Computed values

We ran r²SCAN ΔSCF on r²SCAN+rVV10 geometries on a surface Cu atom (bonded to 9 Cu, and to Cl of the adsorbate; level with the adsorbate-free surface's top heavy atom; one of 8 alike) beside reacted PCl3 (split into P (on Cu) and 3 × Cl (on Cu)) on clean (111) surface of copper (surface coverage 1.14 nm⁻²) (remark: its lab check passed, but had no case like this; other products may be lower) and found that its E_B(Cu 2p3/2) (E_F = 0, calibrated to one experimental line) is 932.59 eV, its ΔE_B(Cu 2p3/2) relative to the substrate line is -0.22 eV, its initial-state part of BE(Cu 2p3/2) − BE(substrate Cu 2p3/2) is -0.37 eV and its final-state contribution to the Cu 2p3/2 core-level shift relative to the substrate peak is 0.15 eV.